At the DFT-r2SCAN level, a neutral O vacancy defect (Vac(O)) in Y(SeO4)F (C2/m) (4i, frac. coords. 0.24 0 0.48, μ_O at the O-rich limit) shows a formation energy of 0.81 eV.
According to r2SCAN+U+rVV10, BeInVF6 (P1) has a layer net moment of 2 μB per formula unit, a layer thickness between outermost nuclei of 3.94 Å, a layer spacing in the crystal of 5.67 Å and a shortest contact between layers of 3.04 Å.
At the DFT-r2SCAN level, ScTi4N5 (Immm) shows a formation energy of -1.98 eV/atom.
According to r2SCAN+rVV10, MoO2F2 (Pmc21) (remark: The exfoliation energy lies outside the usual range, so it may be wrong) has an exfoliation energy of 3.3 meV/Å², an exfoliation energy of 10 meV/atom, a layer ionisation energy of 9.30 eV and a layer electron affinity of 6.26 eV.
At the DFT-HSE06 level, a (0 1 0)-oriented surface of marcasite-type ruthenium diphosphide (Pnnm) (outermost layer P, subsurface Ru, from the bulk band edges) shows an ionization potential of 6.15 eV.
According to DFT-r2SCAN, a (1 0 0)-oriented surface of FeCo (Fd-3m) (outermost layer FeCo, subsurface FeCo) has a tensile surface stress averaged over directions of 2.0 N/m.
According to DFT-HSE06, a N–vacancy defect pair (N(Se)–Vac(W)) in 2H-tungsten diselenide has a binding energy (positive if they attract) (Fermi level at mid-gap) of -0.32 eV and a binding energy (positive if they attract) (Fermi level at the conduction band's bottom) of -0.79 eV.
According to r2SCAN+rVV10 with HSE06 band edges, a Te vacancy defect (Vac(Te)) in BaYCuTe3 (Cmcm) (8f position, fractional coordinates 0, 0.36, 0.56, synthesis conditions most favouring the defect) (remark: further charges may be stable) has a formation energy with Fermi level in mid gap of 2.66 eV.
At the DFT-r2SCAN level, a dilute W solute in Ni3Sn4 (C2/m) (remark: it replaces Ni) shows a heat of solution at saturation of 1.96 eV and a change of volume of 12.4 Å³ per solute atom.
According to DFT-HSE06, a (1 0 0)-oriented surface of PtGeSeS2 (C2/m) (outermost layer S, subsurface PtS, from the bulk band edges) has an electron affinity of 4.47 eV.
According to DFT-HSE06, a (10-11)-oriented surface of potassium phosphide (P63/mmc) (outermost layer K, subsurface 2 K, from the bulk band edges) has an electron affinity of 1.21 eV.
According to DFT-r2SCAN, a (0 1 0)-oriented surface of Ca3Ga5 (Cmcm) (outermost layer 2 Ca, subsurface 2 Ga) has a work function of 2.90 eV.
At the r2SCAN+rVV10 level, a (1 3 0)-oriented surface of MnSn4Te5 (I4) (outermost layer Te, subsurface MnSn4Te3, from the bulk band edges) shows an ionization potential of 4.12 eV.
At the DFT-r2SCAN level, a (1 1 0)-oriented surface of BaBiO2I (Cmcm) (outermost layer Ba, subsurface I) shows an outer atoms move out from slab middle (Ba) of -0.28 Å.
At the r2SCAN with HSE06 band edges level, interstitial H (H(i)) in ordered AgGaTe0.5S1.5 (C2) (growth conditions giving the lowest defect formation energy) shows a formation energy with Fermi level in mid gap of 1.33 eV.
At the DFT-r2SCAN level, a neutral Ti vacancy in Ti10Ga6C (P-31m) (site 2d at 1/3 2/3 0.5, Ti-rich) shows a formation energy of 2.24 eV.